| compound | system | theory | remark | result |
|---|---|---|---|---|
| amorphous Ga-Zn oxide (Ga:Zn = 2:1) | O vacancy (charge +1; the missing O was bonded to 3 Ga; nearest metals Ga at 1.5 Å, Ga at 2.0 Å, Ga at 2.9 Å, Zn at 3.4 Å and Ga at 3.5 Å) | HSE06 | not checked against measurements; a learned potential made the glass | energy of charge state q minus the mean energy of states q−1 and q+1 (q is never stable when positive) 1.08 eV |
| tetragonal GeO<sub>2</sub> | N at the O position, defect conc. 1E20/cm³, zero charge, 1 unpaired e⁻, directional avg. | r²SCAN + T-matrix and Boltzmann transport | this method missed its lab check; leaves out scattering by the defect's spin or reorientation | reduction in lattice thermal conductivity at 300 K 2.6 %; 300 K thermal resistivity rise due to defects 0.49 m K/kW |
| clean W(110) | MoO2Cl2 adsorbed on a full inhibitor layer of butanal (bound by butanal → C4H7O* + ½ H2; 4.0 per nm²), lateral cell area: 1.48 nm² | r²SCAN+rVV10 | not checked against measurements | non-dissociative adsorption energy (negative if bound) -1.62 eV |
| Pca2₁ Hf<sub>0.5</sub>Zr<sub>0.5</sub>O<sub>2</sub> with 6.25% Ga on cation sites, compensated by vacancies on 1.56% of O sites | (111) layer under equibiaxial strain of +1%, one Hf<sub>15</sub>Zr<sub>15</sub>Ga<sub>2</sub>O<sub>63</sub> special quasi-random cell, domain-wall-free switching with interchange of spacer and polar sublayers | r²SCAN+rVV10 | - | mean anion–cation relative displacement 0.467 Å; path-averaged dynamical charge of the anion -1.95 e |
| cleavage of the Si-N bond in SiH<sub>2</sub>(NH<sub>2</sub>)-NHSiH<sub>3</sub> (a model cluster for hydrogen-rich silicon nitride or polysilazane) by aqueous HF | 3 extra explicit H2O, [etchant] = 1 M, associative pathway | B3LYP-D4/C-PCM | this method missed its lab check; probably overstates the barrier, as another protonated group would leave first; ωB97M-V's Si-N barriers are far below those from measured etch rates | ΔG at 25 °C from the lower to the upper of the two points defining the ωB97M-V barrier 68.0 kJ/mol |
| amorphous Al<sub>2</sub>O<sub>3</sub> surface bearing 7.2 OH groups per nm² | inhibitor layer of butanal (bound by butanal → C4H8O*), lateral cell area: 1.11 nm² | HSE06-D3(BJ)//r²SCAN+rVV10 | r2SCAN+rVV10 missed its lab check on layers' densities and losses; one patch of a glass that a learned potential made; the slab has a lower form; this layer may not form | saturation coverage, until sites run out or further molecules gain over 0.5 eV less than the first 4.5 molecules per nm² |
| gas-phase bond cleavage in IrH<sub>3</sub>⁻ yielding IrH<sub>2</sub> + H⁻ | - | ωB97M-V//ωB97X-D3(BJ) | not checked against measurements | dissociation energy at 0 K 3.30 eV |
| H-covered GaN(0001), strained by −3.0% in its plane | reaction H* + H* → H2(g) (recombinative desorption) at two neighbouring top atoms (Ga-H and Ga-H), θ(H) = 3/4, in-plane cell area 0.99 nm² | transition-state theory on ωB97M-V//r²SCAN+rVV10 | r2SCAN+rVV10 missed its lab check on barriers | log10(k/s⁻¹) at 700 °C -0.7; log10(k/s⁻¹) at 900 °C 1.9; log10(k/s⁻¹) at 1100 °C 3.7 |
| TiCl<sub>4</sub> adsorbed on amorphous HfO<sub>2</sub> with 6.7 F per nm² | molecularly adsorbed at 0.84 per nm² | r²SCAN+rVV10 | one small patch, and a learned potential made the glass; the surface is metastable, as it has a lower form; a bond of the surface opens | surface distortion energy 1.73 eV; adsorbate deformation energy 1.62 eV; interaction energy (E<sub>int</sub>) of the distorted fragments, adsorbate and surface -4.63 eV; adsorption energy contribution from nonlocal vdW correlation -0.64 eV; ΔZPE_ads 0.04 eV; highest harmonic ν̃ of the adsorbate 460 1/cm |
| elementary step Rh(CH<sub>2</sub>CHCH<sub>2</sub>)* + * → Rh(CH<sub>2</sub>CHCH)* + H* on Rh(111) | - | RPBE//rev-vdW-DF2 | - | intrinsic activation energy of the surface step, from the adsorbed reactant 1.08 eV |
| beta-Si<sub>3</sub>N<sub>4</sub> | C at the N position next to Mg at the Si position, charge -1, on the N site with 3 Si at 1.73 Å, atom: C with 1 N at 1.67 Å, 2 Si at 1.82 to 1.83 Å and 1 Mg at 2.10 Å, part of the defect | r²SCAN ΔSCF | such values missed their lab check | ΔE<sub>B</sub>(C 1s) relative to C_Si (q = 0) -6.79 eV; C 1s initial-state CLS vs. C_Si (q = 0) -6.55 eV; final-state screening term in ΔE<sub>B</sub>(C 1s) relative to C_Si(q = 0) -0.24 eV |
| SiH<sub>2</sub>Cl on the Co/Si-terminated (100) surface of CoSi at an initial Cl coverage of 8.5 atoms nm⁻² | simulation cell of 1.17 nm² in the surface plane | r²SCAN+rVV10//rev-vdW-DF2 | the same calculation in rev-vdW-DF2 missed its lab check on clean surfaces; the surface itself rearranges; the layer rearranges into a higher form than its reference, and a lower one may exist; the slab's lower magnetic state isn't used | formation energy referenced to gas-phase SiH<sub>4</sub>, HCl and H<sub>2</sub> -0.68 eV; weakening of adsorption relative to the clean surface (positive if weaker) 1.86 eV |